Simulation summary

Compound & Symmetry & Method & Result & experiment \\
\hline
CsSbH2 & Amm2 & r2SCAN+rVV10 & density 4.00 g/cm³; decomposition energy (negative if stable) 101 meV/atom; cohesive energy (E$_{coh}$) 2.27 eV atom⁻¹ & - \\
Ba2CuRuO6 & P4/mmm & r2SCAN & density 6.77 g/cm³; decomposition energy (negative if stable) 68 meV/atom; cohesive energy (E$_{coh}$) 4.98 eV atom⁻¹; density of states at the Fermi energy 0.48 per eV per atom & - \\
ZrTi$_{2}$O$_{6}$ & No. 36 & r2SCAN & density 4.18 g/cm³; decomposition energy (negative if stable) 76 meV/atom; cohesive energy (E$_{coh}$) 6.96 eV atom⁻¹ & ZrTi2O6 (srilankite, Pbcn): density 4.77 g/cm³ \\
NbP & P63/mmc & r2SCAN & density 6.36 g/cm³; decomposition energy (negative if stable) 371 meV/atom; cohesive energy (E$_{coh}$) 5.64 eV atom⁻¹; density of states at the Fermi energy 0.64 per eV per atom & NbP (β, I41md): density 6.54 g/cm³ (X-ray) \\